Simulation summary

Q: What does r2SCAN+D3(BJ) give for MgCdZn2Te2S2 (P2)?
A: The mean electronic relative permittivity is 6.106 and the long-wavelength refractive index (mean over directions) is 2.471.

Task: estimate the PBEsol result for CdSnGeZnS4 (Pm).
Answer: mean electron mass 0.46 electron masses

Task: estimate the PET-MAD-S 1.6+D3(BJ) (machine-learned potential) result for Mg2CdHg4S7 (R3m) (+0.5% biaxial strain in the (0001) plane).
Answer: volume 24.8 Å³ per atom

Task: estimate the r2SCAN result for Ga3N2As (Imm2).
Answer: volume 14.5 Å³ per atom

Task: estimate the HSE06 result for LaPdAs (I41md).
Answer: volume 22.6 Å³ per atom

Task: estimate the r2SCAN result for V2Ru (P4/mmm).
Answer: volume 13.2 Å³ per atom

Task: estimate the r2SCAN result for LaAg4In (F-43m).
Answer: volume 21.1 Å³ per atom

Task: estimate the MACE-MPA-0 (machine-learned potential) result for NiAg8 (I4/mmm).
Answer: volume 17.2 Å³ per atom

Q: What does PBEsol give for Mg4Zn2Te3S3 (P1)?
A: The hole mass (harmonic mean over directions) is 0.504 m_e, the shear modulus (Hill average) is 17.58 GPa, the Young's modulus (Hill average) is 47.19 GPa, the Poisson's ratio (Hill average) is 0.342 and the longitudinal speed of sound in a polycrystal is 4.402 km/s.

Q: What does MACE-MPA-0 (machine-learned potential) give for Sr3Al2As4 (C2/c) (under 1 GPa)?
A: The volume is 26.7 Å³ per atom.

Task: estimate the HSE06 result for LaPtSn2Si (I4mm).
Answer: lowest optical phonon at the zone centre (negative if imaginary) 69.49 cm⁻¹

Q: What does HLE16 give for MgLu2GeO6 (R-3)?
A: The mean electron mass is 0.58 electron masses.

Task: estimate the r2SCAN+D3(BJ) result for CsRb3HFBr2 (Pm) (remark: doubtful: it includes the strain energy of another functional's geometry).
Answer: energy of formation -1.84 eV per atom

Task: estimate the evGW@r2SCAN result for Ba2GaVO6 (Fm-3m) (using the Ba2GaTaO6 cell parameters).
Answer: calculated smallest direct gap 3.501 eV

Q: What does r2SCAN give for Cs2PbCl2At2 (I4/mmm) (-1% uniaxial strain along [110])?
A: The static permittivity is 10.7.

Task: estimate the PET-MAD-S 1.6 (machine-learned potential) result for Cu2CdGeTe2Se2 (Fmm2).
Answer: shear modulus (Hill average) 20.33 GPa, Young's modulus (Hill average) 54.20 GPa, highest zone-centre vibration of the computed cell 233.8 cm⁻¹, Poisson's ratio (Hill average) 0.333, longitudinal speed of sound in a polycrystal 3.733 km/s and transverse speed of sound in a polycrystal 1.869 km/s